Calculated properties

At the r²SCAN+rVV10 level, the coincidence interface of Ir(111) with N-terminated WC-type TaN(0001) (16:13 heterointerface supercell, azimuthal angle 13.9°, misfit strain of 2.7% and 2.7% accommodated in TaN) (remark: not checked against measurements; an idealized interface) shows a work of cleaving inside the Ir, leaving its interfacial layer attached of 5.55 J/m².
At the transition-state theory on r²SCAN+rVV10 level, the reaction Si-OH + H2 → Si-H + H2O of one molecule with one Si-OH bond in amorphous SiO2 (OH/Si = 1/6, modeled as Si36O75H6) (at one 1.62 Å bond in a linkage with Si–O–H angle 114°, chosen for a low saddle-point energy, nearest neighbours 4 O for the attacked Si and 1 H plus 1 Si for the leaving O) (remark: not checked against measurements; the glass is a bond-switching model; may be several orders of magnitude too high; the highest of 2 saddles; no tunnelling or back reaction) shows a log10 of the rate constant in s⁻¹ (once the molecule is beside the bond, 25 °C) of -29.4 and a log10 of the rate per bond in s⁻¹ (in equilibrium with the gas at 1 bar, 25 °C) of -31.8.